Simulation summary

According to HSE06, Cl on C's site next to interstitial H in 4H-SiC (P63mc) (in its lowest form at each charge) (remark: not checked against measurements) has a formation energy relative to the unstrained crystal at -1.5% hydrostatic volume strain, defect charge 0 of 328 meV, a formation energy relative to the unstrained crystal at +1.5% hydrostatic volume strain, defect charge 0 of -324 meV, a ΔE_form (-2% biaxial strain, (001) plane, q = 0) of 787 meV, a ΔE_form (+2% biaxial strain, (001) plane, q = 0) of -845 meV, a change in defect formation energy at -1% strain under uniaxial stress along [100] for charge state 0, most favorable orientation of 126 meV and a change in defect formation energy at +1% strain under uniaxial stress along [100] for charge state 0, most favorable orientation of -185 meV.